First-principles data

crystal, space group, functional, result
HfZr2Ni9, P4/mmm, r²SCAN, G 79.3 GPa; Young's modulus 209 GPa; transverse contraction ratio 0.32; crystal density 9.64 g/cm3; bulk modulus (K) 190 GPa; universal elastic anisotropy (AU) 0.09
LiFeHP2O7, P-1, r²SCAN+U, Li-site Vzz -0.13 ×10²¹ V/m²; ηQ(Li) 0.26; abs(CQ) for Li 0.126 MHz; highest-frequency Li NQR line 0.064 MHz; Fe-site Vzz 15.0 ×10²¹ V/m²; ηQ(Fe) 0.33
LaY2Rh, Cmcm, r²SCAN, Rh-site Vzz 11.1 ×10²¹ V/m²; ηQ(Rh) 0.93
Tl3WF6, C2/m, r²SCAN+U, net spin moment 0.30 μB per atom
Pd4Zn, Fdd2, r²SCAN, (ρλ)_max (worst transport axis) 15.8 ×10⁻¹⁶ Ω m²
CaFeRuGe2, I-4m2, r²SCAN, net spin moment 0.51 μB per atom
RbBa(NH2)3, C2/c, r²SCAN, ΔE(VB1–VB2) 0.00 eV
Na2In3GaBr6, C2/m, r²SCAN+rVV10 shifted to the HSE06 gap, refractive index n (λ → ∞) 2.22; high-frequency dielectric constant ε∞ 4.95; index of refraction n for 589 nm light 2.44; optical birefringence (λ → ∞) 0.046; optical birefringence at 589 nm 0.070; direct absorption edge (α = 1 μm⁻¹) 2.28 eV